Computed values

* Sr3Ca3SiS8 [R-3m, No. 166]: rev-vdW-DF2 E_f -1.94 eV atom⁻¹
* Cd5S3Te2 [C2, No. 5]: PBEsol CBM effective mass 0.08 m_0